Computed values

monoclinic Ti<sub>6</sub>C<sub>2</sub>N (space group C2/m), (100) surface
functional: r2SCAN meta-GGA
surface energy: 2.0 J/m2

monoclinic OsPS (space group P2<sub>1</sub>/c)
functional: r2SCAN+rVV10
ΔE<sub>f</sub>: -0.6 eV/atom

rhombohedral YRh<sub>4</sub>Ga<sub>3</sub> (space group R-3m)
functional: r2SCAN meta-GGA
magnetization M: 0.0 μB/atom

tetragonal ZrSiO<sub>4</sub> (space group I4<sub>1</sub>/amd), interstitial He
functional: r2SCAN meta-GGA
binding energy E<sub>b</sub> of one inserted He atom: -1.72 eV
V(host + one He atom) − V(host): 2.5 Å^3
net cell magnetic moment change ΔM for one added He atom: 0.00 μ_B

triclinic Ti<sub>7</sub>Ta(CO<sub>3</sub>)<sub>16</sub> (space group P-1)
functional: HSE06 hybrid DFT
calculated VBM–CBM gap: 0.0 eV

AgZn2GaS4 (space group I-42m)
functional: HSE06 hybrid DFT
magnetization M: 0.0 μB/atom

hexagonal Dy<sub>2</sub>Co<sub>2</sub>I (space group P6<sub>3</sub>/mmc), (0001) surface
functional: r2SCAN meta-GGA
remark: on the Dy side of (0001), next to Dy
DFT-r2SCAN reaction barrier for NH<sub>3</sub> dissociation from the adsorbed molecular precursor: 0.87 eV
r2SCAN E<sub>act</sub> for surface dissociation of NH<sub>3</sub> (gas-phase initial state): 0.03 eV
final-state energy for NH<sub>3</sub> dissociation onto adjacent sites (r2SCAN): -2.38 eV
r2SCAN transition-state energy for NH<sub>3</sub> dissociation: 0.028 eV

tetragonal ThAsTe (space group P4/nmm)
functional: r2SCAN+rVV10
B<sub>0</sub>: 81 GPa